Computed values

At the r2SCAN+SOC level, electron carriers in monoclinic BaN$_{4}$Ta$_{2}$ (Cc, no. 9) shows an absolute Seebeck coefficient S(T = 300 K) at doping level N = 1e+18 cm⁻³ of -629 μV K⁻¹, an absolute Seebeck coefficient S(T = 300 K) at doping level N = 1e+19 cm⁻³ of -432 μV K⁻¹, an absolute Seebeck coefficient S(T = 300 K) at doping level N = 1e+20 cm⁻³ of -246 μV K⁻¹ and an absolute Seebeck coefficient S(T = 300 K) at doping level N = 1e+21 cm⁻³ of -105 μV K⁻¹.
According to HSE06+SOC, electron carriers in orthorhombic Li$_{5}$N$_{4}$Re (Pmmn, no. 59) has an absolute Seebeck coefficient S(T = 300 K) at doping level N = 1e+18 cm⁻³ of -590 μV K⁻¹, an absolute Seebeck coefficient S(T = 300 K) at doping level N = 1e+19 cm⁻³ of -392 μV K⁻¹, an absolute Seebeck coefficient S(T = 300 K) at doping level N = 1e+20 cm⁻³ of -201 μV K⁻¹ and an absolute Seebeck coefficient S(T = 300 K) at doping level N = 1e+21 cm⁻³ of -65 μV K⁻¹.
According to r2SCAN+SOC, electron carriers in monoclinic As$_{3}$SbSi$_{2}$Zn$_{2}$ (C2, no. 5) has an absolute Seebeck coefficient S(T = 300 K) at doping level N = 1e+18 cm⁻³ of -264 μV K⁻¹, an absolute Seebeck coefficient S(T = 300 K) at doping level N = 1e+19 cm⁻³ of -128 μV K⁻¹, an absolute Seebeck coefficient S(T = 300 K) at doping level N = 1e+20 cm⁻³ of -83 μV K⁻¹ and an absolute Seebeck coefficient S(T = 300 K) at doping level N = 1e+21 cm⁻³ of -45 μV K⁻¹.
At the r2SCAN+SOC level, p-type carriers in orthorhombic Al$_{4}$GeS$_{7}$ (Pmn2$_{1}$, no. 31) shows an absolute Seebeck coefficient S(T = 300 K) at doping level N = 1e+18 cm⁻³ of 723 μV K⁻¹, an absolute Seebeck coefficient S(T = 300 K) at doping level N = 1e+19 cm⁻³ of 524 μV K⁻¹, an absolute Seebeck coefficient S(T = 300 K) at doping level N = 1e+20 cm⁻³ of 326 μV K⁻¹ and an absolute Seebeck coefficient S(T = 300 K) at doping level N = 1e+21 cm⁻³ of 129 μV K⁻¹.